Rh(CH₂CHCH₂)₂ on Al/Rh-terminated RhAl(110) / rev-vdW-DF2 / maximum C-C bond length within the adsorbate: 1.48 angstrom
COS adsorbed on α-cristobalite SiO₂(101) with a mixed termination of 2.4 trimethylsiloxy and 2.4 OH nm⁻², coverage 0.61 per nm², reacted: C2H3SO (with CH3 from the surface, on Si) / r²SCAN+rVV10 (remark: not checked against measurements; one of several forms of this termination; other products may be lower) / reaction energy for chemisorption from the gas, with reaction at the surface (negative = exothermic): -0.84 eV
wurtzite AlN with 12.5% Ca and 12.5% Hf on the cation sublattice, 0 GPa, Al₃₆Ca₆Hf₆N₄₈ quasirandom supercell, single configuration, one polar domain / r²SCAN+rVV10 / frozen-ion piezoelectric stress coefficient e33: -0.46 C m⁻² / ion-relaxation contribution to e33: 2.40 C m⁻² / clamped-ion C33: 396 GPa
hydroxylated monoclinic ZrO2(-111), with 4.5 bridging OH per nm², N atom (in C6H18N3O3Zr; bonded to 2 C and Zr) of the adsorbed product of the step O-Zr(NMe2)3* + O3 → O-Zr(NMe2)2(NMeCH2-OOOH)* (earlier: Zr(NMe2)4 binds at O-H and loses NMe2 as HNMe2), coverage 0.75 per nm² / PBEsol ΔSCF on r²SCAN+rVV10 geometries (remark: its lab check passed, but had no case like this; the product may have lower forms) / N 1s XPS peak position on a binding-energy scale zeroed at the adsorbate-free surface's vacuum level and calibrated with one measured line: 402.55 eV
second transition state in the aqueous cleavage of the Si-O bond of Si(OSiH3)2(OH)-OSiH3 (a cluster model of SiO2) by H2O2 (keeping its O-O bond), 3 further explicit waters, etchant at 1 mol/L, associative path; at this point: H transfer / ωB97M-V/SMD//B3LYP-D4 / Wiberg bond order between the central Si and the leaving O: 0.43 / intrinsic atomic orbital partial charge on the central silicon atom: 1.85 e / net atomic charge of the leaving O from IAO population analysis: -0.91 e
one Pt dopant at a first-layer Cu lattice site of the Cu(111) slab / RPBE on rescaled rev-vdW-DF2 geometries (remark: the same calculation in rev-vdW-DF2 missed its lab check on pure metals) / substitutional formation energy E_form (Pt supplied by solid platinum, Cu removed to solid copper): -0.70 eV / E_segr from a like site at 4.1 Å depth to this site (negative if exothermic): -0.06 eV
an N dangling bond (backed by two Si) near the interface of Si3N4 on the polar faces of GaN, 2.4 Å into the amorphous Si3N4 from interface 2, the N face, (000-1), of GaN against Si3N4, total charge +1, reaction: N-H + H on an anion → bare N + H2 / HISS + transition-state theory with a kT/h prefactor (remark: one path at one site in one model; the atom ends bonded to another, not bare; not checked against measurements) / decadic logarithm of the ZPVE-corrected rate constant of the reverse reaction in s⁻¹ at 125 °C: -1.7 / decadic logarithm of the ZPVE-corrected rate constant of the reverse reaction in s⁻¹ at 400 °C: 4.5
substitutional fluorine impurity (F_O) in amorphous In₂O₃, n-type limit (E_F at the CBM), ½F₂ and ½O₂ reservoirs, O site with pre-defect bonds to In of 2.10, 2.18, 2.21 and 2.22 Å / DD-PBE0 (remark: a learned potential made the glass; not checked against measurements; one site in one model) / formation energy of the defect in the +1 charge state: -1.07 eV
gaseous TaCl, name: tantalum monochloride / B2GP-PLYP-D3(BJ)//ωB97X-D3(BJ) (remark: not checked against measurements; spin-contaminated; not a one-electron transition, so may not be a spectrum's first strong band) / vertical detachment energy (VDE) of the anion: 1.38 eV
gas-phase negative ion formation via e⁻ + CrI₂ → CrI⁻ + I / r²SCAN-D4//ωB97X-D3(BJ) (remark: not checked against measurements; a ground state's spin is unsure) / thermochemical threshold E_th(0 K): 1.09 eV
Mo growth on Mo(321) by thermal ALD, half-cycle A: MoF₆, half-cycle B: B₂H₆, doses: 10 Pa for 2 s then 100 Pa for 10 s, with 5 s purges / a mean-field microkinetic model on optB88-vdW//rev-vdW-DF2 (worse than guessing on published processes) (remark: this model missed its lab check; every site acts as a step edge in the model; saturation is unsure, as dense layers rebuild the surface; near this end, may be a numerical spike; near this end, a gap in growth may be false, as a full layer can jam in the model) / lower limit of the ALD temperature window (scanned from 50 to 400 °C): 100 °C
the gas-phase silylation Cu(hfac)(vtms) + SiH4 → Cu(SiH3)(vtms) + Hhfac, Hhfac: hexafluoroacetylacetone (enol), hfac: hexafluoroacetylacetonate, vtms: vinyltrimethylsilane, SiC5H12 / transition-state theory with Eckart tunneling on ωB97M-V//ωB97X-D3(BJ) (remark: not checked against measurements) / log10 k_HPL at 100 °C (k in cm³/molecule/s): -32.8 / log10 k_HPL at 200 °C (k in cm³/molecule/s): -28.6 / log10 k_HPL at 300 °C (k in cm³/molecule/s): -25.8 / log10 k_HPL at 400 °C (k in cm³/molecule/s): -23.8